DFT results

Task: estimate the PBE0-D3(BJ)//ωB97X-D3(BJ) result for the product complex of the gas-phase protolysis Ni(CH2CHCH2)Cp + CH3C(O)OH → Ni(CH3C(O)O)Cp + CH3CHCH2 (singlet) (remark: not checked against measurements).
Answer: enthalpy relative to the separated reactants at 298 K -44.3 kJ mol⁻¹

Q: What does ωB97X-D3(BJ) give for the gas-phase reaction of Al(CH3CH(CH3)O)(CH3)2 with HBr to form Al(CH3CH(CH3)O)(CH3)Br and CH4?
A: The ΔS‡ (298 K, 1 bar, singlet path, vs. separated reactants) is -154.2 J/(mol K) and the zero-point vibrational energy contribution to the enthalpy of activation from separated reactants along the singlet path is 1.5 kJ mol⁻¹.

Q: What does harmonic transition-state theory on rev-vdW-DF2 give for the surface reaction HCOOH(ads) → COOH(ads) + H(ads) on Cp-covered Rh(211) (1.7 Cp nm⁻²) (surface cell area 1.78 nm²) (remark: this method missed its lab check on clean surfaces' barriers; the barrier may be too high, as the path starts above the reactants' lowest state; the layer rearranges into a higher form than its reference, and a lower one may exist; the search may have missed a lower arrangement of the layer; the saddle is mainly another motion than the bond's breaking)?
A: The log10 of the rate constant of the forward reaction in s⁻¹ at 200 °C is 7.9, the log10 of the rate constant of the forward reaction in s⁻¹ at 300 °C is 8.6, the log10 of the rate constant of the forward reaction in s⁻¹ at 400 °C is 9.2 and the base-10 logarithm of the per-site reverse rate constant in s⁻¹ at 300 °C and unit coverages is 1.7.

Task: estimate the r2SCAN+rVV10 on rev-vdW-DF2 geometries result for an ordered monolayer of the carboxylic acid C13H10O2 (R-COOH → RCOO* + ½ H2, R = biphenyl-4-yl) on clean Cu(100) (remark: not checked against measurements; a small difference, which magnifies errors).
Answer: differential reaction energy per molecule from 3.94 to 4.51 molecules/nm² (negative = favorable) -2.1 eV and differential reaction energy per molecule from 4.51 to 5.26 molecules/nm² (negative = favorable) -1.5 eV

Task: estimate the r2SCAN with semicore states result for an O atom (bonded to 2 In and 2 Zn at 2.04 to 2.15 Å) in In-Zn-O in the amorphous phase (In:Zn at. ratio 1:2) (pristine, quenched model 3) (remark: such values missed their lab check; a learned potential made the glass).
Answer: ¹⁷O quadrupolar coupling constant C_Q 1.56 MHz

Q: What does B3LYP-D4/C-PCM give for the third intermediate in the aqueous cleavage of the Si-Si bond of SiH(OH)2-SiH3 (a cluster model of silicon) by water (helped by NH3) (3 further explicit waters, etchant at 1 mol/L, associative path; at this point: with the bond broken and a new group on the center)?
A: The Si–Si_LG distance (LG: leaving group) is 4.255 Å.

Task: estimate the HSE06 result for a nearest-neighbor Mn_{Ga}–N_{i} pair in GaN (gallium(III) nitride) (charge -1, spin 2, about Cs symmetry, nucleus: Ga with 4 N at 1.91 to 1.97 Å, 3.26 Å from the atom with the most spin) (remark: the isotropic part lacks core polarization).
Answer: gallium-69 hyperfine parameter along the principal axis of weakest coupling 6.00 MHz, intermediate-magnitude principal value of the ⁶⁹Ga hyperfine tensor 6.89 MHz and ⁶⁹Ga A-tensor eigenvalue of largest magnitude 8.48 MHz

Q: What does r2SCAN+rVV10 give for the ligand transfer F* + CCl4 → Cl* + CFCl3, which hands Cl to a top Si atom (originally bonded to 3 O and 1 F) on F-covered amorphous SiO2 (4.1 F atoms/nm²) (1.45 nm² surface cell) (remark: one patch of a glass that a learned potential made; the saddle covers only part of the step; the saddle may be that of another motion; the surface is metastable, as it has a lower form)?
A: The Bader charge of the reacting Si at the TS is 3.32 e, the Bader charge of the reacting F at the TS is -0.88 e, the Bader charge of the reacting C at the TS is 0.53 e and the Bader charge of the reacting Cl at the TS is -0.79 e.

Task: estimate the rev-vdW-DF2//r2SCAN+rVV10 result for the reaction H2O(g) + H* → OH* + H2(g) (exchange with a surface group; the molecule's H atom bonds to the surface group's H atom, and the rest of the molecule stays on the surface) at a surface In atom on InN (11-20) surface, otherwise clean (1.40 nm² surface cell) (remark: not checked against measurements; a higher saddle may lie on the way; the barrier may be largely the molecule's release from another site; the saddle covers only part of the step).
Answer: forward reaction barrier from the adsorbed state 1.34 eV, TS energy vs. separated reactants -0.04 eV, Ea,rev (from adsorbed products) 0.06 eV and overall kinetic barrier for reaction and desorption (largest cumulative climb between any state and a later one) 1.35 eV

Q: What does r²SCAN give for (111) cleavage of AlN (aluminum nitride) [F-43m] (cleaved between atomic layers 1.89 Å apart, one surface Al-terminated and the other N-terminated) (remark: not checked against measurements)?
A: The peak tensile stress in unrelaxed cleavage is 55.9 GPa and the opening displacement at peak traction is 0.6 Å.

Q: What does r²SCAN give for antipolar orthorhombic (Pbca) ZrO2 with Se on 3.12% of the anion sites (unstrained Zr32O62Se2 supercell) (remark: not checked against measurements)?
A: The calculated energy gap (counting any defect levels) is 2.28 eV.

Q: What does HSE06 give for a nearest-neighbor Al_{Hf}–Y_{Hf} pair in ferroelectric orthorhombic hafnium dioxide (charge -1, spin 1/2, about C1 symmetry, nucleus: O with 1 Al at 1.90 Å, 1 Hf at 2.29 Å and 1 Y at 2.56 Å, with the most spin) (remark: this charge is never the stable one; the electron may be partly the host's own)?
A: The ¹⁷O principal hyperfine coupling constant (smallest in magnitude) is 57.1 MHz, the ¹⁷O HFC principal value Aii (second largest in magnitude) is 57.2 MHz, the ¹⁷O HFC principal value Aii (greatest in magnitude) is -269 MHz and the core-polarisation term of the isotropic ¹⁷O HFCC is 93.3 MHz.

Q: What does r²SCAN give for F_{O} in wurtzite beryllia [P63mc] (net magnetization 0 μB (q = +1), 1 μB (q = 0)) (remark: one charge is never the lowest (negative U); from an extrapolated curve; such barriers missed their lab check, and real ones can be far lower)?
A: The height of the crossing point above the initial-state minimum in the configuration coordinate diagram, electron capture at q = +1 is 0.15 eV and the Marcus barrier for electron capture in charge state +1 is 0.17 eV.

Q: What does r2SCAN+rVV10 + transition-state theory with a kT/h prefactor give for a Si dangling bond (backed by three Si, a centre of the Pb family) near the interface of SiO2/Si(001) interface (0.9 Å into the Si from interface 1, total charge 0, reaction: Si• + H2 → Si-H + H) (remark: one path at one site in one model; the released atom ends up bonded, not free; the products have a lower arrangement; the same calculation in HSE06 missed its lab check)?
A: The log10 k_−1 (k_−1 in s⁻¹, reverse step, ZPE-corrected) at 125 °C is 10.8 and the log10 k_−1 (k_−1 in s⁻¹, reverse step, ZPE-corrected) at 400 °C is 11.9.

Task: estimate the rev-vdW-DF2 result for the reaction CH3CH2OH* → CH3CHOH* + H* on Mo(110) precovered with 1.7 C6H6 per nm² (1.75 nm² cell) (remark: this method missed its lab check on clean surfaces' barriers).
Answer: intrinsic activation energy of the surface step, from the adsorbed reactant 0.60 eV and activation energy of the reverse reaction from the separately adsorbed products 0.99 eV

Q: What does rev-vdW-DF2 give for an ordered monolayer of the phosphonic acid C4H11O3P (R-PO(OH)2 → RPO3* + H2, R = butyl) on bare Pt(111) (remark: not checked against measurements; a small difference, which magnifies errors)?
A: The differential reaction energy per molecule from 3.75 to 4.28 molecules/nm² (negative = favorable) is -0.4 eV and the differential reaction energy per molecule from 4.28 to 5.00 molecules/nm² (negative = favorable) is 0.2 eV.